First-principles data

* Mo(PF2)2(PF3)3* on Mo(110): r2SCAN+rVV10//rev-vdW-DF2 (remark: the same calculation in rev-vdW-DF2 missed its lab check; a bond is so stretched that an adsorbate may be little more than its pieces; some starts fell apart, so it may be short-lived) formation energy (against Mo(s), HF(g), PH3(g) and H2(g)) -13.74 eV
* a-InGaZnO (In:Ga:Zn = 1:1:2), O atom (bonded to 2 In and 2 Zn; 3.00 Å from the defect) at an O vacancy (charge +2; the missing O was bonded to 2 In and 2 Zn; nearest metals Zn at 2.1 Å, In at 2.1 Å, In at 2.5 Å, Zn at 2.7 Å and Zn at 3.3 Å): LAK on r2SCAN geometries (remark: such values missed their lab check; a learned potential made the glass) quadrupole coupling C_Q of ¹⁷O -1.61 MHz
* amorphous silicon oxycarbide with 9% C and no H (modelled as Si42C10O64), reaction Si-O + H2 → Si-H + H-O of one molecule with one Si-O bond, at one 1.7 Å bond picked for a low transition state, with the attacked Si bonded to 3 O and 1 C, and the leaving O to 2 Si at an angle of 125° to the bond, at the transition state: r2SCAN+rVV10 (remark: the glass is a bond-switching model) Bader charge of the attacked Si 3.04 e, Bader charge of the leaving O -1.51 e, Bader charge of the molecule's attacking H -0.50 e, Bader charge of the transferred H 0.46 e
* ordered Hf0.5Zr0.5O2 in P2_1, Ta_{Hf} defect, ordered alloy: r2SCAN with HSE06 band edges (remark: spin-orbit coupling matters here, and is left out; less sure for a partly filled d or f shell; a charge may not be stable; the host's gap may be too narrow; this method missed its lab check) transition level above valence band (0/-1) 4.91 eV, transition level below conduction band (0/-1) 0.80 eV, transition level above valence band (-1/-2) 5.00 eV, transition level below conduction band (-1/-2) 0.71 eV, transition level above valence band (-2/-3) 5.03 eV, transition level below conduction band (-2/-3) 0.68 eV
* a-InGaZnO (In:Ga:Zn = 2:1:2), Zn atom (bonded to 4 O; 3.10 Å from the defect) at an O vacancy holding one H (charge +1; as H on metal; the missing O was bonded to 2 In and 2 Zn; nearest metals In at 2.1 Å, In at 2.3 Å, Zn at 2.5 Å, Zn at 3.1 Å and In at 3.7 Å): HSE06 on r2SCAN geometries (remark: such values missed their lab check; a learned potential made the glass) quadrupole coupling C_Q of ⁶⁷Zn 26.6 MHz
* aqueous cleavage of the Si-O bond of Si(OH)3-OH by HF with H3PO4, with 3 extra water molecules treated explicitly, 1 mol L⁻¹ preassembled etchant, via an associative pathway: ωB97M-V/SMD//B3LYP-D4 (remark: this method missed its lab check) electronic energy of the product complex relative to the separated reactants -73.8 kJ/mol
* dissociative electron attachment to gas-phase AlFI yielding F⁻ and AlI: B2GP-PLYP-D3(BJ)//ωB97X-D3(BJ) (remark: not checked against measurements) thermochemical threshold energy at 0 K 1.35 eV
* 180° domain wall on (010) in polar orthorhombic (Pca21) HfO2, unflipped tetragonal pattern, in-register polar layers, under 0% (a) and +3% (b) strain orthogonal to the polar axis: LDA on r2SCAN+rVV10 geometries (remark: not checked against measurements) wall energy 369.1 mJ/m²